DFT results

crystal & symmetry & case & theory & interstitial hydrogen binding energy [eV] & lattice volume expansion due to a single hydrogen interstitial [Å^3] & M$_{tot}$(host cell + one H atom) − M$_{tot}$(host cell) [μ_B] \\
\hline
Ba$_{6}$Y$_{6}$RhPd$_{24}$Zn$_{8}$ & R3m & H interstitial & r²SCAN & 0.63 & -4.2 & 0.00 \\
Lu8Sc7In4HfN20 & R3m & interstitial H & r²SCAN & -1.24 & 2.9 & 0.00 \\
Y$_{2}$Mg$_{10}$CuSi & P4/nmm & H interstitial & r²SCAN & 0.85 & -0.2 & 0.00 \\
Hf$_{2}$Zr$_{3}$TaC$_{3}$N$_{3}$ & P2/m & H interstitial & GGA-PBEsol & -1.32 & 2.7 & 0.00 \\
MgHf$_{2}$N$_{3}$ & Immm & H interstitial & r²SCAN & -1.53 & 3.5 & 0.00 \\
ordered RhIn$_{0.5}$Ga$_{0.5}$ & Fm$\bar{3}$m & H interstitial & r²SCAN & -0.80 & 4.2 & 0.00 \\
GaZr$_{4}$N$_{3}$ & P6$_{3}$/mmc & H interstitial & r²SCAN & -0.12 & 1.2 & 0.00 \\